Computed values

1. Zr4TiGa (P4/mmm): PBEsol+DMFT calculated band gap 0.00 eV
2. InZn3 (P6_3/mmc): GGA-PBEsol average DOS within approximately ±0.2 eV of the Fermi level 0.348 states/eV per atom